Computed values

| compound | symmetry | case | method | remark | work function [eV] |
|---|---|---|---|---|---|
| tetragonal Ba$_2$Cu$_3$O$_6$Y (101) surface | - | 7.4 Å film | r²SCAN | - | 4.15 |
| MoTi (100) surface | Cmmm | 14.3 Å film | PBE+rVV10L | - | 3.81 |
| Te$_2$W | - | Nb$_{\mathrm{W}}$ in a sheet, 8.33% Nb | PBE | - | 4.47 |
| HfSSe | - | Bi$_{\mathrm{Hf}}$ in a sheet, 25% Bi | PBEsol | doubtful | 5.93 |
| InGaSe2 | P4/mmm | (110) surface, 11.5 Å film | PBE | - | 4.56 |
| AgCuZn$_2$ (110) surface | P4/mmm | 4.3 Å film | PBE+D3 | - | 4.33 |
| Cu3Al | Pmmn | (001) surface, 13.7 Å film | LDA | - | 4.60 |
| AlSi$_3$Ti$_2$ (010) surface | Amm2 | 5.4 Å film | PBEsol | - | 4.43 |